First-principles data

compound; system; functional; remark; F 1s core-electron binding energy (CEBE) shift vs. isolated IF5 (F attached to I, 1.89 Å from the adjacent heavy atom), with the work function of the surface without adsorbate added [eV]
uncovered (111) face of copper; "F atom (bonded to I, and to Cu of the surface; F-I 2.13 Å, F-surface Cu 2.12 Å; one of 2 alike) of intact adsorbed IF5, at a coverage of 1.14/nm²"; PBEsol ΔSCF on r²SCAN+rVV10 geometries; "not checked against measurements; partly dissociated, with a bond stretched by over 18%"; -4.58